crystal	case	theory	remark	result
bare RuAl(110) surface	surface Ru atom (bonded to 6 Al and 4 Ru, and to O of the adsorbate; level with the adsorbate-free surface's top heavy atom; one of 4 alike) beside reacted O2 (split into 2 × O (on Al and Ru)), coverage 1.00 per nm²	r²SCAN ΔSCF on r²SCAN+rVV10 geometries	its lab check passed, but had no case like this; its calibration, in a metal, may not carry over; other products may be lower	core-level Ru 3d5/2 binding energy (from the Fermi level, calibrated to one measured line) 278.58 eV
Ti(OiPr)4 adsorbed on 4H-SiC(0001), with one OH on each top Si atom	coverage 0.56 per nm², intact	r²SCAN+rVV10	an idealized termination	net Bader charge on the adsorbate 0.06 e; vacuum level shift on adsorption -0.80 eV